Computed values

Ta₂Mo₂CN₃ (P3m1), Ta_Mo⁰ (next to 3 C and 3 N), 32-atom host supercell / DFT (r2SCAN) / avg. 1NN radial relaxation around the defect (+ outward, − inward): 0.010 Å
Rb2TeBr6 (I4/m), (101) surface, 18.6 Å film / HSEsol / ionisation energy: 6.57 eV
Ga₂BN₂P (Imm2), (100) face, 6.4 Å thick / HISS / ionisation energy: 6.30 eV
TiPd₉Te₂ (P4/mmm), V_Te⁰, 24-atom host supercell / hybrid DFT (HSE06) / density of states within about 0.4 eV of the Fermi energy: 0.510 states/eV per atom